First-principles data

## S2 Te2 Ti1 W1 (P6̄m2)
r2SCAN+rVV10 results
net spin moment: 0.03 μ_B/atom